Calculated properties

We ran r2SCAN on Ca2Ni4RhSb3 [P-4m2] and found that its sizes of spin moments (with spin-orbit coupling, Rh) is 0.32 μB. When Ag2TaV2Se6 [C2/m] is calculated with r2SCAN, the sizes of spin moments (with spin-orbit coupling, V) is 2.04 μB. When Ca2YbReO6 [P21/c] is calculated with r2SCAN, the sizes of spin moments (with spin-orbit coupling, Yb) is 0.60 μB, the sizes of spin moments (with spin-orbit coupling, Re) is 0.77 μB and the net spin moment (with spin-orbit coupling) is 1.03 μB per formula unit. We ran r2SCAN+rVV10 on Tl2TcCl6 [Fm-3m] and found that its sizes of spin moments (with spin-orbit coupling, Tc) is 2.02 μB. We ran r2SCAN on Ta6MnSn2 [P-62m] and found that its sizes of spin moments (with spin-orbit coupling, Mn) is 1.21 μB and its net spin moment (with spin-orbit coupling) is 0.75 μB per formula unit. We ran r2SCAN+rVV10 on Cs3La3PuTe8 [R-3m] and found that its sizes of spin moments (with spin-orbit coupling, Pu) is 4.32 μB. We ran r2SCAN+rVV10 on FeTa2S5 [Cmcm] and found that its sizes of spin moments (with spin-orbit coupling, Fe) is 1.98 μB. When Li2Mg3NpS6 [C2/m] is calculated with r2SCAN, the sizes of spin moments (with spin-orbit coupling, Np) is 2.77 μB. We ran r2SCAN+rVV10 on CsMgUSe3 [P21/m] and found that its sizes of spin moments (with spin-orbit coupling, U) is 2.53 μB and its net spin moment (with spin-orbit coupling) is 2.89 μB per formula unit. We ran r2SCAN on TiMn2Ir3 [Cmmm] and found that its sizes of spin moments (with spin-orbit coupling, Ir) is 0.41 μB and its net spin moment (with spin-orbit coupling) is 9.02 μB per formula unit. When TiTaMn2 [Fm-3m] is calculated with r2SCAN, the sizes of spin moments (with spin-orbit coupling, Ti) is 0.36 μB, the sizes of spin moments (with spin-orbit coupling, Ta) is 0.22 μB, the sizes of spin moments (with spin-orbit coupling, Mn) is 0.73 μB and the net spin moment (with spin-orbit coupling) is 0.62 μB per formula unit. We ran r2SCAN on VMnIr2 [P4/mmm] and found that its sizes of spin moments (with spin-orbit coupling, V) is 1.09 μB, its sizes of spin moments (with spin-orbit coupling, Mn) is 3.15 μB and its net spin moment (with spin-orbit coupling) is 1.89 μB per formula unit. We ran r2SCAN on Sc3MnIr4 [P4/mmm] and found that its sizes of spin moments (with spin-orbit coupling, Mn) is 3.96 μB. When TlPbSnBr6 [P-31c] is calculated with r2SCAN+rVV10, the sizes of spin moments (with spin-orbit coupling, Sn) is 0.22 μB. When Ba3InPu2O9 [P-3m1] is calculated with r2SCAN, the sizes of spin moments (with spin-orbit coupling, Pu) is 2.94 μB and the net spin moment (with spin-orbit coupling) is 6.66 μB per formula unit. When Pb2MgFeO6 [R3] is calculated with r2SCAN+U, the sizes of spin moments (with spin-orbit coupling, Fe) is 3.93 μB. When K2OsBr4Cl2 [C2/m] is calculated with r2SCAN+rVV10, the sizes of spin moments (with spin-orbit coupling, Os) is 1.08 μB. When BaFe2IrO6(O2) [C2/m] is calculated with r2SCAN+U, the sizes of spin moments (with spin-orbit coupling, Fe) is 3.73 μB and the sizes of spin moments (with spin-orbit coupling, Ir) is 0.86 μB. When KPaVO4 [Imma] is calculated with r2SCAN+U, the sizes of spin moments (with spin-orbit coupling, V) is 2.22 μB. We ran r2SCAN on VFe4Au [F-43m] and found that its sizes of spin moments (with spin-orbit coupling, V) is 2.36 μB, its sizes of spin moments (with spin-orbit coupling, Fe) is 2.73 μB and its net spin moment (with spin-orbit coupling) is 8.03 μB per formula unit. When HfZrCoAs [P21/m] is calculated with r2SCAN, the sizes of spin moments (with spin-orbit coupling, Co) is 0.89 μB. We ran r2SCAN on FePt2Cu3 [Fddd] and found that its sizes of spin moments (with spin-orbit coupling, Fe) is 3.27 μB, its sizes of spin moments (with spin-orbit coupling, Pt) is 0.17 μB and its net spin moment (with spin-orbit coupling) is 3.45 μB per formula unit. When NbFeSn2 [I4mm] is calculated with r2SCAN, the sizes of spin moments (with spin-orbit coupling, Fe) is 2.27 μB. When Li2CuUS4 [P2/m] is calculated with r2SCAN, the sizes of spin moments (with spin-orbit coupling, Cu) is 0.15 μB, the sizes of spin moments (with spin-orbit coupling, U) is 1.24 μB and the net spin moment (with spin-orbit coupling) is 0.92 μB per formula unit.